Compound & Space group & Case & Method & Remark & Result & observed \\
\hline
hexagonal BN & - & +0.8% [11-20] uniaxial strain & rev-vdW-DF2 & doubtful & hole eff. mass (directional harmonic avg.) 0.955 m0 & - \\
zincblende InAs & - & under biaxial strain of -4.5% in the (001) plane, other dimensions fixed & GGA-PBEsol & - & lowest optical-branch frequency at the BZ center (negative for an imaginary mode) 233.2 cm-1 & - \\
CdGaAlSe4 & I-4 & on the lattice of ZnGaAlSe4 & r²SCAN & - & lowest optical-branch frequency at the BZ center (negative for an imaginary mode) 65.15 cm-1; average high-frequency dielectric constant 6.288; directionally averaged long-wavelength refractive index 2.507; optical anisotropy Δn (ne − no) 0.022 & - \\
Ru2CoNi & P-6m2 & - & GGA-PBEsol & without LO-TO splitting & maximum zone-center phonon frequency (no LO-TO splitting) 295 cm-1 & - \\
In4AlP5 & Imm2 & at a pressure of 6 GPa & GGA-PBEsol & - & hole eff. mass (directional harmonic avg.) 0.208 m0 & - \\
CaBi2SnO6 & R-3 & -1.5% equibiaxial strain in (0001) & WC & - & computed Eg^dir 2.626 eV & - \\
Si3Ge3N8 & Cc & - & GGA-PBEsol & - & minimum first-shell coordination distance d_min of Si 1.713 Å; maximum distance from Si to its first-shell neighbors 1.765 Å & - \\
Pb2HfSnO6 & R3m & - & r²SCAN & - & computed Eg^dir 3.457 eV & - \\
AlB7As8 & Fmm2 & - & PBE+D3(BJ) & doubtful: the gap is so narrow that the bands may be inverted & electron effective mass 0.27 m0 & - \\
Bi2Te3 & R-3m & +1% equibiaxial strain in (0001) & HSEsol & - & computed Eg^dir 0.439 eV & unstrained Bi2Te3 (R-3m): smallest direct gap 0.18 eV \\
Ta2SnS6 & C2/m & - & GGA-PBE & doubtful: it includes the strain energy of another functional's geometry & enthalpy of formation -0.78 eV per atom & - \\
MoSSe & - & two-dimensional (2D) nanosheet, fixed ZrSSe cell & HSE06 & - & computed band-gap energy 0.00 eV & - \\
Al4HfZrC5 & R3m & -2% equibiaxial strain in (11-20) & LDA & - & computed band-gap energy 0.00 eV & - \\
FeI3O9 & P63 & +1.6% [0001] uniaxial strain & GGA-PBE & not the ground state & average transverse strain -0.357 % & - \\
MnS & R-3m & - & r²SCAN & - & modulus of rigidity (Hill average) 47.01 GPa; E_VRH 118.6 GPa; single-crystal elastic constant C11 147.5 GPa; single-crystal elastic constant C12 49.93 GPa; single-crystal elastic constant C13 51.83 GPa; single-crystal elastic constant C33 142.9 GPa & - \\
Hg4ZnS5 & R3m & - & RPBE & doubtful: it includes the strain energy of another functional's geometry & enthalpy of formation -0.06 eV per atom & - \\
La2LuFeO6 & P4/mmm & at a pressure of 5 GPa & HSE06 & - & net magnetic moment μ 0.30 μ_B/atom & - \\
Sn2GeSiO8 & Cmmm & - & LDA & - & electron effective mass 0.23 m0 & - \\
GdRuNiSi2 & I-4m2 & - & SevenNet-l3i5 (machine-learned potential) & - & modulus of rigidity (Hill average) 55.12 GPa; E_VRH 146.0 GPa; single-crystal elastic constant C11 205.5 GPa; single-crystal elastic constant C12 99.35 GPa; single-crystal elastic constant C13 108.3 GPa; single-crystal elastic constant C33 201.1 GPa & - \\
CoPtSi4 & P4/mmm & - & PET-OMat-S (machine-learned potential) & - & enthalpy of formation -0.46 eV per atom & - \\
LiLaHfZrO6 & I-4 & - & HSE06@PBE & - & computed band-gap energy 5.78 eV & - \\
InAl3P4 & R3m & +1.5% equibiaxial strain in (10-10) & GGA-PBE & - & electron effective mass 0.36 m0 & - \\
Zr2CN & Imma & - & LDA & doubtful: it includes the strain energy of another functional's geometry & enthalpy of formation -1.59 eV per atom & - \\
NaBe2BO3F2 & R32 & - & SevenNet-l3i5 (machine-learned potential) & without LO-TO splitting & maximum zone-center phonon frequency (no LO-TO splitting) 1282 cm-1 & - \\